Calculated properties

In the lab, Y3Ga5O12 (Ia-3d) shows a shear modulus of 92 GPa (garnet, single crystal, average from measured elastic constants, Brillouin scattering) and a Young's modulus of 235 GPa (garnet, single crystal, average from measured elastic constants, Brillouin scattering). r²SCAN predicts that Y3Ga5O12 (Ia-3d) has a shear modulus of 90 GPa and a Young's modulus of 230 GPa. r²SCAN gives Na4CuTeO6 (C2/c) a shear modulus of 47 GPa and a Young's modulus of 114 GPa. r²SCAN predicts that rhombohedral Zr2FeCo3 (R-3m, #166) has a shear modulus of 61 GPa and a Young's modulus of 161 GPa. r²SCAN+rVV10 predicts that InTe (Fm-3m) has a shear modulus of 16 GPa and a Young's modulus of 44 GPa. GGA-PBEsol predicts that tetragonal TiCd (P4/nmm, #129) has a shear modulus of 28 GPa and a Young's modulus of 77 GPa. r²SCAN predicts that monoclinic Ni2GaS3 (Cc, #9) has a shear modulus of 30 GPa and a Young's modulus of 80 GPa. r²SCAN gives orthorhombic Na2SiO3 (Cmc21, #36) a shear modulus of 38 GPa and a Young's modulus of 95 GPa. r²SCAN+rVV10 gives chalcopyrite MgSnSb2 a shear modulus of 18 GPa and a Young's modulus of 47 GPa. r²SCAN+rVV10 predicts that hexagonal Pd2SnSb (P-6m2, #187) has a shear modulus of 35 GPa and a Young's modulus of 96 GPa. r²SCAN gives monoclinic Sc4N3 (C2/m, #12) a shear modulus of 118 GPa and a Young's modulus of 284 GPa. r²SCAN+rVV10 predicts that Ag2MgSnSe4 (I-42m) has a shear modulus of 12 GPa and a Young's modulus of 33 GPa. r²SCAN+rVV10 gives monoclinic Sr2CuIn3 (Cm, #8) a shear modulus of 25 GPa and a Young's modulus of 64 GPa. r²SCAN gives orthorhombic Rh2Ga (Pnma, #62) a shear modulus of 87 GPa and a Young's modulus of 232 GPa. r²SCAN predicts that Li3Ga(BO3)2 (P-1) has a shear modulus of 41 GPa and a Young's modulus of 103 GPa. r²SCAN predicts that trigonal ordered Mg0.2Zn0.8Se (P3m1, #156) has a shear modulus of 26 GPa and a Young's modulus of 68 GPa. r²SCAN gives monoclinic Gd7BiNb8O32 (C2, #5) a shear modulus of 58 GPa and a Young's modulus of 154 GPa. GGA-PBEsol gives tetragonal SmHf2Rh3 (P4/mmm, #123) a shear modulus of 37 GPa and a Young's modulus of 104 GPa. r²SCAN predicts that Hf5FeSb2 (I4/mcm) has a shear modulus of 58 GPa and a Young's modulus of 149 GPa. r²SCAN predicts that orthorhombic SrPtGe2 (Immm, #71) has a shear modulus of 48 GPa and a Young's modulus of 122 GPa. r²SCAN predicts that CoPd2Te2 (Ibam) has a shear modulus of 41 GPa and a Young's modulus of 108 GPa. r²SCAN predicts that cubic Cu3Ni4ZrO12 (Im-3, #204) has a shear modulus of 91 GPa and a Young's modulus of 243 GPa. r²SCAN gives K2Cu2HfSe4 (C2/m) a shear modulus of 25 GPa and a Young's modulus of 63 GPa. r²SCAN+U predicts that Ruddlesden-Popper Sr4Fe3O10 has a shear modulus of 85 GPa and a Young's modulus of 214 GPa. r²SCAN predicts that NaInS2 (Pna21) has a shear modulus of 11 GPa and a Young's modulus of 29 GPa. r²SCAN gives ScZr3O (Pm-3m) a shear modulus of 61 GPa and a Young's modulus of 158 GPa. r²SCAN+rVV10 predicts that trigonal Sc3CuGa2 (P-3m1, #164) has a shear modulus of 45 GPa and a Young's modulus of 116 GPa. r²SCAN predicts that orthorhombic Mn3Os13 (Amm2, #38) has a shear modulus of 208 GPa and a Young's modulus of 514 GPa. r²SCAN gives tetragonal MnPt5Si (P4/mmm, #123) a shear modulus of 85 GPa and a Young's modulus of 227 GPa. r²SCAN+U gives wolframite-type ZnMoO4 a shear modulus of 40 GPa and a Young's modulus of 110 GPa. r²SCAN+rVV10 gives orthorhombic Gd3Pd4Si4 (Immm, #71) a shear modulus of 46 GPa and a Young's modulus of 123 GPa. Experimentally, NbO2 (I41/a) has a shear modulus of 97.7 GPa (tetragonal, 298 K, Hill average from single-crystal constants, ultrasonic pulse). r²SCAN+rVV10 gives distorted-rutile NbO2 (I41/a, #88) a shear modulus of 91 GPa and a Young's modulus of 242 GPa. r²SCAN gives ScAsTe (P4/nmm) a shear modulus of 34 GPa and a Young's modulus of 87 GPa.